According to HSE06 (partly with r²SCAN force constants) + T-matrix and Boltzmann transport, Ir substituting for Si (Ir$_\text{Si}$) in β-trisilicon tetranitride (space group P6$_{3}$/m, hexagonal) (charge +1, no free-carrier scattering, 1e20 defects/cm³, averaged over directions) (remark: the same calculation in r2SCAN missed its lab check on dopants that give free carriers; the defect's scattering is probably a little low; this method makes the pure crystal's conductivity far too high) has a phonon thermal conductivity at 200 K of 62.7 W/(m·K), a phonon thermal conductivity at 400 K of 45.1 W/(m·K) and a phonon thermal conductivity at 600 K of 35.3 W/(m·K). At the r²SCAN + T-matrix and Boltzmann transport level, Mo substituting for Si (Mo$_\text{Si}$) in 4H-carborundum (4H polytype, quasi-cubic (k) Si site, charge +1, 1 unpaired electron, no free-carrier scattering, 1e20 defects/cm³, averaged over directions) (remark: this method missed its lab check on dopants that give free carriers; the defect's scattering is probably a little low; leaves out scattering by the defect's spin or reorientation; rough, as its electronic state depends on the k-points) shows a phonon thermal conductivity at 200 K of 253 W/(m·K), a phonon thermal conductivity at 400 K of 120 W/(m·K) and a phonon thermal conductivity at 600 K of 83.8 W/(m·K).